Calculated properties

1. near-interface oxygen interstitial in a-HfO2/ML-MoS2, 0.0 Å into the monolayer MoS2 from interface 2, bonded to 1 Hf + 1 S at charge 0, bonded to 1 Hf + 1 S at charge -2: r²SCAN+rVV10 (remark: one site in one model; includes a wider rearrangement of the stack; not converged with the cell's size; the same calculation in HSE06 missed its lab check) thermodynamic charge transition level ε(0/-2) relative to the valence band maximum of monolayer MoS2 1.65 eV
2. dangling O bond (O bonded to only one Si) near the amorphous SiO2/single-layer MoS2 interface, 0.7 Å into the amorphous SiO2 from interface 2: TASK (remark: one site in one model; a metastable level in HSE06; includes a wider rearrangement of the stack; the defect moves or rebonds away from this site; the same calculation in HSE06 missed its lab check) thermodynamic charge transition level ε(+1/0) relative to the valence band maximum of monolayer MoS2 0.62 eV
3. oxygen-vacancy–nitrogen complex near the interface of amorphous-Al2O3-capped monolayer MoS2, 1.5 Å into the amorphous Al2O3 from interface 1: TASK (remark: one site in one model; the same calculation in HSE06 missed its lab check) thermodynamic charge transition level ε(0/-1) relative to the valence band maximum of monolayer MoS2 1.76 eV